| crystal | symmetry | case | method | remark | result |
|---|---|---|---|---|---|
| In2Si2O7 | C2/m | neutral O vacancy (site 1 of 3), 33-atom cell | HSE06@PBE | - | calculated largest eigenvalue gap in the neighborhood of the Fermi level 3.402 eV; calculated energy separation between the highest filled and lowest empty states 3.402 eV |
| CsAlBr4 | Pnma | (001) facet, thickness t = 5.1 Å | HSE06@PBE | - | valence band maximum below the vacuum level 7.63 eV |
| HfRe2 | P6_3/mmc | (10-10) facet, thickness t = 9.0 Å | PBEsol | - | electronic DOS in a window of about ±0.2 eV centered on the Fermi energy 0.966 states/eV per atom |
| rutile-type ZnF2 | - | (110) facet, thickness t = 13.3 Å | PBEsol | - | electron affinity (EA) 5.22 eV |
| KAg3Se2 | C2/m | neutral Ag-site vacancy (VAg) (next to 6 Ag and 3 Se), 36-atom cell, chemical potentials of the pure elements | PBE | - | formation energy E_f 0.57 eV |
| PdPtSbBi | P3m1 | - | PBEsol | - | electronic DOS in a window of about ±0.2 eV centered on the Fermi energy 0.530 states/eV per atom; average Fermi velocity 7.233 10⁵ m/s |
| GaAl5N5P | P3m1 | Cd replacing Al (CdAl) (site 2 of 5), 1 of 15 replaced | LDA | - | energy of substitution 2.93 eV |
| Y2ScInN4 | R-3m | - | LDA | - | heat of formation -1.56 eV per atom |
| VSSe | P3m1 | free-standing 2D crystal, 1 monolayer | LDA | doubtful | workfunction 5.69 eV |
| CdZnSe2 | R3m | - | Stillinger-Weber (force field) | - | mean atomic volume 25.1 Å3/atom |
| CdBiS2Cl | Pnma | (001) facet, thickness t = 18.8 Å | PBEsol | - | surface energy 0.47 J/m² |
| In4P3N | P-43m | - | PBEsol | - | mean atomic volume 22.6 Å3/atom |
| hcp Au | P63/mmc | (0001) surface, 17.1 Å film | PBE | - | avg. NN distance rNN 2.922 angstrom; slab thickness d between the centres of the outermost atoms 14.64 angstrom; minimum distance between any two atoms 2.922 angstrom |
| Ru | - | (0001) facet, thickness t = 12.9 Å | PBE | - | electronic DOS in a window of about ±0.2 eV centered on the Fermi energy 1.048 states/eV per atom |
| InGaSSe | - | sheet | HSEsol | doubtful | valence band maximum below the vacuum level 6.35 eV |
| hexagonal CsCdBr3 | - | Au replacing Cd (AuCd), 1 of 6 replaced | WC | - | M_tot per cell 1 Bohr magnetons; largest atomic spin magnetic moment 0.324 Bohr magnetons |